Simulation summary

With PBE0, we obtain for In on Hf's site next to Sr on Hf's site in monoclinic HfO2 (P21/c) a binding energy (positive if they attract) (In_Hf(-1) + Sr_Hf(-2) → In_Hf–Sr_Hf(-3)) of -0.31 eV. Calculations on a vacancy of O next to a vacancy of O in MgO (Fm-3m) with DFT-HSE06 yield a binding energy (positive if they attract) (v_O(+2) + v_O(+2) → v_O–v_O(+4)) of -1.42 eV, a binding energy (positive if they attract) (v_O(+1) + v_O(+2) → v_O–v_O(+3)) of -0.53 eV, a binding energy (positive if they attract) (v_O(+1) + v_O(+1) → v_O–v_O(+2)) of -0.30 eV, a binding energy (positive if they attract) (v_O(0) + v_O(+1) → v_O–v_O(+1)) of 0.37 eV and a binding energy (positive if they attract) (v_O(0) + v_O(0) → v_O–v_O(0)) of 0.11 eV. Calculations on Ga<sub>Si</sub>–Ga<sub>Si</sub> in Si-I with DFT-r2SCAN yield a binding energy (positive if they attract) (Ga_Si(-1) + Ga_Si(-1) → Ga_Si–Ga_Si(-2)) of -0.58 eV. Calculations on Ca<sub>Al</sub>–V<sub>Al</sub> in sapphire (Al<sub>2</sub>O<sub>3</sub>) with DFT-HSE06 (remark: Ca_Al–v_Al(0) can rearrange into a lower defect; Ca_Al–v_Al can rearrange into a lower defect; the host may rearrange around v_Al(+1); v_Al can rearrange into a lower defect) yield a binding energy (positive if they attract) (Ca_Al(-1) + v_Al(+1) → Ca_Al–v_Al(0)) of 1.53 eV. With DFT-r2SCAN, we obtain for La<sub>Hf</sub>–Mg<sub>Hf</sub> in ordered Hf<sub>0.5</sub>Zr<sub>0.5</sub>O<sub>2</sub> (Pc) (an ordered alloy) (remark: the host may rearrange around Mg_Hf(0)) a binding energy (positive if they attract) (La_Hf(-1) + Mg_Hf(0) → La_Hf–Mg_Hf(-1)) of 1.23 eV. With PBE0, we obtain for Be<sub>Al</sub>–V<sub>Al</sub> in wurtzite AlN (P6<sub>3</sub>mc) (remark: Be_Al–v_Al(+1) can rearrange into a lower defect; the host may rearrange around Be_Al–v_Al(+1); Be_Al–v_Al can rearrange into a lower defect; v_Al can rearrange into a lower defect) a binding energy (positive if they attract) (Be_Al(0) + v_Al(+1) → Be_Al–v_Al(+1)) of 1.16 eV. With DFT-HSE06, we obtain for Be on Si's site next to Mg on Si's site in 4H-SiC (P63mc) (remark: Be_Si–Mg_Si(-4) may not be converged) a binding energy (positive if they attract) (Be_Si(-2) + Mg_Si(-2) → Be_Si–Mg_Si(-4)) of -1.85 eV. With DFT-HSE06, we obtain for Si<sub>Zr</sub>–V<sub>O</sub> in monoclinic ZrO<sub>2</sub> (P2<sub>1</sub>/c) (remark: some electrons of Si_Zr(-2) may be the host's own) a binding energy (positive if they attract) (Si_Zr(-2) + v_O(0) → Si_Zr–v_O(-2)) of 0.76 eV. With PBE0, we obtain for Al<sub>Ga</sub>–Sn<sub>Ga</sub> in monoclinic Ga<sub>2</sub>O<sub>3</sub> a binding energy (positive if they attract) (Al_Ga(0) + Sn_Ga(+1) → Al_Ga–Sn_Ga(+1)) of 0.01 eV. With DFT-HSE06, we obtain for C on Si's site next to Sn on Si's site in α-quartz SiO2 (P3221) (remark: the host may rearrange around C_Si–Sn_Si(-2)) a binding energy (positive if they attract) (C_Si(0) + Sn_Si(-1) + e⁻ → C_Si–Sn_Si(-2)) of 2.84 eV. With DFT-r2SCAN, we obtain for Si on C's site next to Sn on C's site in C (Fd-3m) a binding energy (positive if they attract) (Si_C(0) + Sn_C(0) → Si_C–Sn_C(0)) of -3.50 eV. With DFT-HSE06, we obtain for Mg<sub>Zn</sub>–V<sub>In</sub> in InGaZnO<sub>4</sub> (P2/m) (an ordered alloy) (remark: the host may rearrange around Mg_Zn–v_In(0); Mg_Zn–v_In can rearrange into a lower defect; the host may rearrange around v_In(0)) a binding energy (positive if they attract) (Fermi level at the valence band's top) of -0.25 eV and a binding energy (positive if they attract) (between neutral defects) of -0.25 eV.